RPBE//rev-vdW-DF2 run on Zn7Ta6 (R-3m, no. 166) (remark: not checked against measurements) finished: ΔHf = -0.07 eV/atom
r2SCAN-D4//ωB97X-D3(BJ) run on protolytic elimination of HCl from NiCl2 + HCOOH to form Ni(HCOO)Cl in the gas phase (remark: the same calculation in ωB97M-V missed its lab check on transition metals' reaction enthalpies) finished: heat of reaction ΔH at 298 K = 6.9 kJ/mol
PW6B95-D3(BJ)//ωB97X-D3(BJ) run on Al(CH3)2Cl + SiCl4 → Al(CH3)Cl2 + SiCl3CH3 (gas-phase ligand exchange) (remark: not checked against measurements) finished: heat of reaction ΔH at 298 K = -86.2 kJ/mol
r²SCAN run on amorphous In2O3, O atom (bonded to 4 In; to 3 In without the defect; 3.97 Å from the defect) at interstitial H (charge -1; as a hydroxyl; nearest metals In at 2.6 Å, In at 2.7 Å, In at 2.8 Å, In at 2.8 Å and In at 3.1 Å) (remark: not checked against measurements; a learned potential made the glass; it may ionize in a larger cell; metals trap two of the electrons, and in HSE06 such forms are almost never as stable as charge +1; includes a lasting rearrangement of the glass; without the cell's charged background, about 0.2 eV higher per unit of positive charge; with the core hole its sign may differ) finished: O 1s BE shift (initial state only) vs. mean O BE of the defect-free film = 0.05 eV, O 1s binding energy shift in the initial-state approximation, relative to the same atom without the defect = 0.15 eV
HSE06 ΔSCF on r2SCAN+rVV10 geometries run on clean (-111) face of HfO2 in the monoclinic phase, F atom (in C5HF6O2; bonded to C; F-C 1.34 Å; one of 3 alike) of reacted hexafluoroacetylacetone (enol) (split into C5HF6O2 (on Hf) and H (on O)), surface concentration Γ = 0.76 nm⁻² (remark: not checked against measurements; other products may be lower) finished: F 1s binding energy shift relative to F bonded to C in gas-phase hexafluoroacetylacetone (1.34 Å from its heavy neighbor) = -0.93 eV
r²SCAN run on F occupying the oxygen site in a-InGaZnO4 cooled from the melt at 270 K/ps, original O-site coordination: 1 Zn + 2 In at 1.93, 2.06 and 2.13 Å, respectively (remark: a learned potential made the glass; not checked against measurements; one site in one model) finished: reaction energy for filling the oxygen vacancy with ½F2 (charge state 0 → +1, Fermi level at the CBM, negative if favorable) = -5.15 eV, reaction energy for filling the oxygen vacancy with ½F2 (charge state +2 → +1, Fermi level at the CBM, negative if favorable) = -4.50 eV
r2SCAN+rVV10 run on MeCN adsorbed on α-cristobalite SiO2(101) with 4.9 single silanols per nm², undissociated, 0.61 molecules/nm² finished: total Bader charge summed over the adsorbate atoms, net of nuclear charge = 0.03 e, vacuum energy level shift on adsorption = -0.26 eV
ωB97M-V//ωB97X-D3(BJ) run on gas-phase dissociation In(vinyl) → In + C2H3 (remark: not checked against measurements) finished: BDE(0 K) = 2.58 eV